DFT results

Q³ α-cristobalite SiO2(101) surface (4.9 SiOH nm⁻²), band of the B-O stretch of OH bonded to B and Hf (mixed with the Si-O stretch of O bonded to B and Si; one mode per cell) at the reacting site after the step B-O-H* + HfCl4 → B-O-HfCl3* + HCl (earlier: BCl3 binds at O-H and loses Cl as HCl, then H2O replaces the grafted group's Cl with OH, releasing HCl (twice)), 1.6 nm² cell; rev-vdW-DF2 (remark: not checked against measurements; the product may have lower forms); infrared intensity I_⊥ (per cell, field perpendicular to the surface plane) 4.4 km/mol
diamond cubic elemental silicon, S(Si)–Au(Si) complex, charge +1, spin 1, about C3v symmetry; r²SCAN on HSE06 geometries (remark: the ground state is unsure); summed spin population Σρ(Au) 0.36 electrons; summed spin population Σρ(S) 0.02 electrons; summed spin population Σρ(Si) 1.62 electrons
ordered Hf0.5Zr0.5O2 in Pc, No. 7, Y(Hf)–W(Hf) complex, polar orthorhombic phase, Hf and Zr in alternate (001) planes, charge -1, spin 1, about C1 symmetry, nucleus: Zr with 7 O at 2.04 to 2.31 Å, 3.43 Å from the atom with the most spin; DFT-HSE06 (remark: hardly checked against measurements for such a metal; the isotropic part is numerically unsure by about 3 MHz; the isotropic part lacks core polarization); zirconium-91 principal hyperfine coupling (smallest in magnitude) -4.63 MHz; ⁹¹Zr principal hyperfine coupling constant of intermediate magnitude -5.10 MHz; A(⁹¹Zr) principal value (largest in magnitude) -6.22 MHz
β-ZrF4(100) with one added ZrF4 unit, ligand transfer F* + B(CH3)3 → CH3* + BF(CH3)2, which hands CH3 to the added Zr atom (originally bonded to 6 F), 1.54 nm² cell; HSE06-D3(BJ)//r²SCAN+rVV10 (remark: r2SCAN+rVV10 missed its lab check on barriers; a lower path may exist); intrinsic barrier from the adsorbed state 0.59 eV; transition state energy with respect to the separated reactants 0.28 eV; energy barrier of the back reaction from the adsorbed products 0.07 eV; overall energy barrier, desorption included (largest energy rise from any state to any later state) 1.09 eV
alpha-aluminium oxide, Rh(Al) center, charge -3, spin 1/2, about C1 symmetry, nucleus: O with 3 Al at 1.78 to 1.88 Å, 2.56 Å from the atom with the most spin; DFT-HSE06 (remark: this charge is never the stable one); ¹⁷O hyperfine coupling (A_xx + A_yy + A_zz)/3 -17.1 MHz; ¹⁷O anisotropic HFCC A_aniso (A∥ = A_iso + 2A_aniso) -3.29 MHz; ¹⁷O C_Q 2.95 MHz; asymmetry parameter η 0.67; N↑ − N↓ in the atom's Voronoi cell 0.023 electrons; spin-up minus spin-down s occupation in the atom's PAW sphere 0.002 electrons
gas-phase dissociation Zr(NCO)(NMe2)3⁻ → Zr(NCO)(NMe2)2 + NMe2⁻; ωB97M-V//ωB97X-D3(BJ) (remark: not checked against measurements); energy change on dissociation at 0 K 3.43 eV
amorphous In-Ga-Zn oxide (In:Ga:Zn = 1:3:6), H atom (of a hydroxyl; nearest O at 1.005 and 2.85 Å; its O has Ga at 1.89 Å (which has 4 O), Zn at 2.14 Å (5 O), In at 2.27 Å (5 O); H at 1.286 Å) at two interstitial H from a split H2 (charge 0; as one H on metal and a hydroxyl; the metals nearest to either H are Zn at 1.7 Å, Zn at 1.8 Å, Ga at 2.3 Å, Zn at 2.5 Å and In at 2.7 Å); HSE06 on r²SCAN geometries (remark: such values missed their lab check, which had only other elements; a learned potential made the glass); electric quadrupole coupling constant C_Q of the ²H nucleus 0.197 MHz; electric field gradient asymmetry parameter 0.06
amorphous mixed oxide of indium, gallium and zinc in the atomic proportions 1:1:2, O atom (bonded to 2 In and 2 Zn; to 2 In and 1 Zn without the defect; 3.90 Å from the defect) at interstitial H (charge +1; as a hydroxyl; nearest metals Zn at 2.4 Å, Zn at 2.6 Å, Zn at 2.8 Å, Ga at 2.9 Å and In at 3.0 Å); LAK on r²SCAN geometries (remark: such values missed their lab check; a learned potential made the glass; includes a lasting rearrangement of the glass); ¹⁷O quadrupole coupling constant (C_Q) -1.77 MHz